RbSiHSe3 (C2/m, #12) was studied in r2SCAN+rVV10, where its electric field gradient V_zz at Rb equals 1.85 ×10²¹ V/m², its EFG asymmetry (Rb) equals 0.85, its unsigned quadrupole coupling constant (QCC) of Rb equals 5.97 MHz, its position of the highest-frequency peak in the rubidium NQR spectrum equals 3.33 MHz, its electric field gradient V_zz at Si equals -2.11 ×10²¹ V/m² and its EFG asymmetry (Si) equals 0.71.
Within r2SCAN meta-GGA, rubidium yttrium bismuth oxide (Rb2Y2BiO6) (C2/m, #12) is found to have an E_form of -2.4 eV per atom.
barium copper phosphide (BaCuP) (P-6m2, #187) was studied in r2SCAN+SOC, where its valence-band spin splitting equals 0.00 meV and its energy separation of the spin-split conduction bands equals 47 meV.
Within r2SCAN+rVV10 shifted to the HSE06 gap, potassium sodium vanadium selenide (KNaVSe3) (C2/c, #15) is found to have a refractive index in the long-wavelength limit of 2.52, a high-frequency dielectric constant of 6.37, a 589 nm refractive index of 2.94, a birefringence in the long-wavelength limit of 0.373, a refractive-index anisotropy at 589 nm of 0.572 and a threshold energy for direct absorption of 1 per micrometer of 1.43 eV.
Within r2SCAN+rVV10, C32H28Cl2CuN4O2 (P-1, #2) is found to have a width of the fully spin-polarized energy window below the VBM of 0.37 eV and an opposite-spin CBM relative to the overall CBM of 0.00 eV.
AuAc2P2O (C2/m, #12) was studied in r2SCAN meta-GGA, where its P 3p orbital occupancy per atom equals 3.7, its barycentre of the filled part of the P 3p band referenced to the valence band edge E_v equals -3.14 eV, its O 2p orbital occupancy per atom equals 4.6 and its barycentre of the filled part of the O 2p band referenced to the valence band edge E_v equals -4.22 eV.
Within r2SCAN meta-GGA, palladium platinum indium boride (Pd2Pt4In2B) (I4/mmm, #139) is found to have an interband imaginary permittivity ε″ at 0.5 eV of 19, an interband imaginary permittivity ε″ at 0.75 eV of 23, an interband imaginary permittivity ε″ at 1 eV of 35, an interband imaginary permittivity ε″ at 1.25 eV of 39, an interband imaginary permittivity ε″ at 1.5 eV of 38 and an interband imaginary permittivity ε″ at 2 eV of 25.
Within r2SCAN meta-GGA, B2 YbZn (Pm-3m) is found to have a spectral position of the reflectivity minimum of 520 nm and a dip reflectance of 47 %.
C3H14AgClN6OS3 (P-1, #2) was studied in r2SCAN+rVV10, where its second-order elastic constant C24 equals -0.4 GPa, its second-order elastic constant C25 equals -1.5 GPa, its second-order elastic constant C26 equals -5.5 GPa, its second-order elastic constant C34 equals 6.2 GPa, its second-order elastic constant C35 equals 1.0 GPa and its second-order elastic constant C36 equals -3.7 GPa.
intermetallic CaYZnIn (P4mm, #99) was studied in r2SCAN meta-GGA, where its logarithmic volume derivative of the magnetic moment equals -0.05 and its bulk modulus −V(∂P/∂V) equals 48.1 GPa.
Within r2SCAN+SOC, PbH2F4 (Fddd, #70) is found to have an electronic band gap at the r2SCAN+SOC level of 5.19 eV.
intermetallic ScCd3 (P63/mmc, #194) was studied in r2SCAN meta-GGA, where its E_form equals -0.2 eV per atom.
Within r2SCAN+rVV10, bismuth americium sulfide (Bi3AmS6) (P21/m, #11) is found to have an average Bader volume per Bi atom of 22.5 Å³, an average Bader volume per Am atom of 19.9 Å³ and an average Bader volume per S atom of 27.6 Å³.
Within r2SCAN meta-GGA, Ba4SnP (P4/mmm) is found to have a local magnetic moment on Ba of 0.05 μB.
Within r2SCAN meta-GGA, Ti5C4O (C2/m, #12) is found to have a ρ × λ (worst axis) of 14.7 ×10⁻¹⁶ Ω m².
Within r2SCAN meta-GGA, NiCu15 (P-6m2) is found to have a C_abs/V of a small sphere in water (400–700 nm) of 21 μm²/μm³ and a C_abs/V of a small sphere in water (700–1350 nm) of 3.4 μm²/μm³.